First-principles data

| Compound | Space group | System | Functional | Strain energy Es [meV atom⁻¹] | σ (uniaxial, tension positive) [GPa] |
|---|---|---|---|---|---|
| hexagonal Be | P63/mmc | ε = +2.4% along [0001], all other strain components zero | MACE-MPA-0 (machine-learned potential) | 4.440 | 7.244 |
| cubic Li3Sb | - | -1.5% [111] uniaxial strain | MACE-MPA-0 (machine-learned potential) | 1.247 | -1.533 |